Computed values

r2SCAN meta-GGA gives an ordered alloy formed by replacing 1 out of every 2 Al atoms with Y in AlN in #186 (wurtzite phase, neutral P3m1 AlYN2 cell with complete (0001) layers of Y, sheared on the (10-10) plane in the [-12-10] direction, remaining stresses relaxed to zero) a distance between the Al-N neighbours that the load stretches most (at 0% shear strain) of 2.061 Å, a distance between the Al-N neighbours that the load stretches most (at 1.4% shear strain) of 2.074 Å, a distance between the Al-N neighbours that the load stretches most (at 3.5% shear strain) of 2.097 Å, a distance between the Al-N neighbours that the load stretches most (at 7% shear strain) of 2.136 Å, a distance between the Al-N neighbours that the load stretches most (at 10.5% shear strain) of 2.175 Å and a distance between the Al-N neighbours that the load stretches most (at 12.2% shear strain) of 2.194 Å.